1. Mn₂PdTe₆ in P-31m: r²SCAN+rVV10 first-neighbor distance r(Mn–Te) 2.72 Å, first-neighbor distance r(Pd–Te) 2.72 Å
2. C₉H₁₈O₅ in P2₁: r²SCAN+rVV10 first-neighbor distance r(H–O) 0.98 Å, first-neighbor distance r(C–H) 1.09 Å
3. La2Pt4Sn3Bi in P-4m2: DFT (r2SCAN) first-neighbor distance r(Pt–Sn) 2.60 Å, first-neighbor distance r(Pt–Bi) 2.74 Å, first-neighbor distance r(La–Pt) 3.42 Å
4. Ca₂YTaO₆ in Pc: DFT (r2SCAN) first-neighbor distance r(Ta–O) 1.97 Å, first-neighbor distance r(Y–O) 2.21 Å, first-neighbor distance r(Ca–O) 2.24 Å
5. Li₄CrHf₃S₈ in R-3m: DFT (r2SCAN) first-neighbor distance r(Cr–S) 2.55 Å, first-neighbor distance r(Hf–S) 2.56 Å, first-neighbor distance r(Li–S) 2.60 Å
6. Au6Zn5Al in C2/m: DFT (r2SCAN) first-neighbor distance r(Au–Al) 2.69 Å, first-neighbor distance r(Au–Zn) 2.70 Å
7. Fr₃AuPo in P6₃/m: r²SCAN+rVV10 closest Au–Au contact distance 2.72 Å, first-neighbor distance r(Fr–Au) 3.48 Å, first-neighbor distance r(Fr–Po) 3.95 Å
8. Na₄CuIn₃O₈ in C2/m: DFT (r2SCAN) first-neighbor distance r(Cu–O) 1.90 Å, first-neighbor distance r(In–O) 2.13 Å, first-neighbor distance r(Na–O) 2.21 Å
9. HfV2Ru5B2 in P4/mbm: DFT (r2SCAN) first-neighbor distance r(Ru–B) 2.14 Å, first-neighbor distance r(Hf–Ru) 2.62 Å, first-neighbor distance r(V–B) 2.64 Å
10. Ca₂HfPt₄Ge₃ in P-4m2: DFT (r2SCAN) first-neighbor distance r(Pt–Ge) 2.45 Å, first-neighbor distance r(Hf–Pt) 2.66 Å, first-neighbor distance r(Ca–Ge) 3.13 Å
11. PtGeTe in Pca2₁: DFT (r2SCAN) first-neighbor distance r(Pt–Ge) 2.51 Å, first-neighbor distance r(Ge–Te) 2.67 Å
12. Mo3N2 in R-3c: DFT (r2SCAN) first-neighbor distance r(Mo–N) 2.08 Å
13. Ba₆AgZn₂ in Immm: DFT (r2SCAN) closest Zn–Zn contact distance 2.45 Å, first-neighbor distance r(Ba–Zn) 3.37 Å, first-neighbor distance r(Ba–Ag) 3.51 Å
14. MgPtIn4 in I4/mcm: DFT (r2SCAN) first-neighbor distance r(Mg–Pt) 2.74 Å, first-neighbor distance r(Pt–In) 2.90 Å
15. ScZr₃F₁₅ in R-3c: DFT (r2SCAN) first-neighbor distance r(Sc–F) 2.03 Å, first-neighbor distance r(Zr–F) 2.08 Å
16. Cs3La3HfS8 in R-3m: r²SCAN+rVV10 first-neighbor distance r(Hf–S) 2.60 Å, first-neighbor distance r(La–S) 2.86 Å, first-neighbor distance r(Cs–S) 3.48 Å
17. Rb₂LiRhH₆ in P-3m1: DFT (r2SCAN) first-neighbor distance r(Rh–H) 1.67 Å, first-neighbor distance r(Li–H) 2.01 Å, first-neighbor distance r(Rb–H) 2.99 Å
18. Mg₅GaSn in P4/mmm: DFT (r2SCAN) first-neighbor distance r(Mg–Ga) 2.77 Å, closest Mg–Mg contact distance 3.03 Å, first-neighbor distance r(Mg–Sn) 3.10 Å
19. Mn(H₂PO₂)₂ in R-3: DFT (r2SCAN) first-neighbor distance r(H–P) 1.41 Å, first-neighbor distance r(P–O) 1.50 Å, first-neighbor distance r(Mn–O) 2.09 Å
20. Y₂Ni₄RhGa₃ in P-4m2: DFT (r2SCAN) first-neighbor distance r(Ni–Ga) 2.37 Å, first-neighbor distance r(Ni–Rh) 2.48 Å, first-neighbor distance r(Y–Ni) 2.89 Å
21. Tl₂USnSe₄ in P2/m: r²SCAN+rVV10 first-neighbor distance r(U–Se) 2.80 Å, first-neighbor distance r(Sn–Se) 2.97 Å, first-neighbor distance r(Tl–Se) 3.23 Å
22. K₂Re₃C₂N₂Se₅ in P2₁/c: DFT (r2SCAN) first-neighbor distance r(C–N) 1.17 Å, first-neighbor distance r(Re–C) 2.08 Å, closest Se–Se contact distance 2.38 Å, first-neighbor distance r(Re–Se) 2.52 Å, first-neighbor distance r(K–N) 2.75 Å
23. Sr₃Al₂O₅Cl₂ in P2₁2₁2₁: DFT (r2SCAN) first-neighbor distance r(Al–O) 1.73 Å, first-neighbor distance r(Sr–O) 2.43 Å, first-neighbor distance r(O–Cl) 3.01 Å
24. TiWMn2 in Fm-3m: DFT (r2SCAN) first-neighbor distance r(Ti–Mn) 2.57 Å, first-neighbor distance r(W–Mn) 2.57 Å